Calculated properties

| crystal | space group | case | functional | remark | d_NN(K–S) at q = +1 [angstrom] |
|---|---|---|---|---|---|
| ordered GeSe0.75S0.25 | P-1, #2 | point defect K_{i}, ordered alloy | DD-RSH-CAM | this charge state isn't settled | 2.68 |